Simulation summary

## GeSi2N4 (Cc), C substituting for N (site 2 of 4), 6.25% C
HSE06@PBE results
remark: doubtful
theoretical largest energy gap near the Fermi level: 2.242 eV